zinc-blende cadmium monosulfide, Te_S by DD-RSH-CAM → d_min(Te–S), q = +2 2.43 Å, Δr(Te) from the lattice site, q = +2 0.69 Å